{"compound": "tetragonal GaInCu2Pd2Hf2", "space_group": "P-4m2", "system": "neutral gallium-site vacancy, 32-atom supercell, elemental reference states", "method": "r²SCAN", "E_form [eV]": 2.78}
{"compound": "monoclinic GaIn3Sb4", "space_group": "C2", "system": "neutral indium-site vacancy (site 2 of 2), 24-atom supercell, elemental reference states", "method": "HSE06", "remark": "doubtful: it includes the strain energy of another functional's geometry", "E_form [eV]": 0.82}
{"compound": "RbHgF2Br", "space_group": "P21/m", "system": "(110) surface, 3.9 Å film", "method": "HISS", "CBM depth below vacuum [eV]": 3.22}
{"compound": "monoclinic ReMoTaS6", "space_group": "Cm", "method": "rev-vdW-DF2", "volume per atom [Å³/atom]": 18.1}